Calculations on the (110) surface of Mg4Ir7Si6 (space group Im-3m) with DFT (r2SCAN) yield a surface formation energy of 1.74 J m-2.

With DFT (r2SCAN), we obtain for the (0001) surface of PbBe3O4 (space group P-62c) a surface formation energy of 0.53 J m-2.

Calculations on the (110) face of monoclinic Ti3Ru6AlSi2 (space group C2/m) with DFT (r2SCAN) yield a surface formation energy of 2.90 J m-2.

Calculations on the (10-14) face of rhombohedral Cs2AuH2 (space group R-3m) with r2SCAN+rVV10 yield a surface formation energy of 0.13 J m-2.

With DFT (r2SCAN), we obtain for the (11-21) face of hexagonal PaTc3B2 (space group P6/mmm) a surface formation energy of 2.16 J m-2.

Calculations on the (114) face of tetragonal Al2TeS2 (space group I4_1md) with r2SCAN+rVV10 (remark: perhaps lowered by a distortion) yield a surface formation energy of 0.84 J m-2.

Calculations on the (10-14) face of rhombohedral CaVO2 (space group R-3m) with r2SCAN+U yield a surface formation energy of 1.02 J m-2.

With r2SCAN+rVV10, we obtain for the (11-23) face of rhombohedral Th2GeC (space group R-3m) a surface formation energy of 1.30 J m-2.

With r2SCAN+rVV10, we obtain for the (101) face of tetragonal Li2CdSnSe4 (space group I-42m) a surface formation energy of 0.61 J m-2.

With DFT (r2SCAN), we obtain for the (01-12) face of trigonal YCuSe2 (space group P3m1) a surface formation energy of 0.45 J m-2.

Calculations on the (1-11) surface of BiNiO(AsO4) (space group P-1) with DFT (r2SCAN) yield a surface formation energy of 0.66 J m-2.

With DFT (r2SCAN), we obtain for the (10-10) face of kappa-phase Hf9Mo4P a surface formation energy of 2.05 J m-2.

Calculations on the (10-10) surface of Zr2O2Te (space group P-3m1) with DFT (r2SCAN) yield a surface formation energy of 0.72 J m-2.

With DFT (r2SCAN), we obtain for the (112) surface of Al3H4F5 (space group C2/c) a surface formation energy of 0.75 J m-2.

Calculations on the (-131) face of triclinic Na2CaMo6Se8 (space group P1) with DFT (r2SCAN) (remark: may be polar) yield a surface formation energy of 0.52 J m-2.

Calculations on the (101) face of orthorhombic RhIrP (space group Pnma) with DFT (r2SCAN) yield a surface formation energy of 1.69 J m-2.

With DFT (r2SCAN), we obtain for the (110) face of tetragonal ZrFe4P2 (space group P4_2/mnm) a surface formation energy of 1.89 J m-2.

With r2SCAN+rVV10, we obtain for the (100) face of tetragonal Hg2SiTe4 (space group I-4) a surface formation energy of 0.56 J m-2.

With DFT (r2SCAN), we obtain for the (101) face of CaBe2Ge2-type LaNi2As2 (ISPIN = 1) a surface formation energy of 1.11 J m-2.

Calculations on the (11-20) face of hexagonal ScAl3C3 (space group P6_3/mmc) with r2SCAN+rVV10 yield a surface formation energy of 2.69 J m-2.

With DFT (r2SCAN), we obtain for the (111) face of cubic MnRh2Ir2Ga3 (space group F-43m) a surface formation energy of 2.00 J m-2.

Calculations on the (111) face of tetragonal ScTiPd2Sn2 (space group P-4m2) with DFT (LDA) yield a surface formation energy of 1.66 J m-2.

With DFT (r2SCAN), we obtain for the (11-20) face of hexagonal BeTe (space group P6_3mc) a surface formation energy of 0.42 J m-2.

Calculations on the (01-12) face of rhombohedral Y2Mo3O12 (space group R-3c) with DFT (r2SCAN) yield a surface formation energy of 0.37 J m-2.

With DFT (r2SCAN), we obtain for the (01-12) face of rhombohedral Pd4Sb (space group R-3m) a surface formation energy of 1.18 J m-2.

With DFT (r2SCAN), we obtain for the (112) surface of Ir2ZnGe2 (space group P-4c2) a surface formation energy of 1.55 J m-2.

Calculations on the (110) face of orthorhombic In2SnO5 (space group Cmcm) with DFT (r2SCAN) yield a surface formation energy of 0.85 J m-2.

Calculations on the (001) face of monoclinic LiVO3·H2O (space group P2_1/m) with r2SCAN+rVV10 yield a surface formation energy of 0.51 J m-2.

With r2SCAN+rVV10, we obtain for the (0001) face of rhombohedral KLaTeSe (space group R3m) a surface formation energy of 0.51 J m-2.

With r2SCAN+rVV10, we obtain for the (100) face of orthorhombic ordered In0.5Ga0.5Sb (space group Pmc2_1) a surface formation energy of 0.53 J m-2.

Calculations on the (-212) face of triclinic Ni7Ga2O10 (space group P-1) with r2SCAN+U yield a surface formation energy of 1.07 J m-2.

With DFT (r2SCAN), we obtain for the (1-31) face of triclinic Hf15OsO32 (space group P1) a surface formation energy of 1.47 J m-2.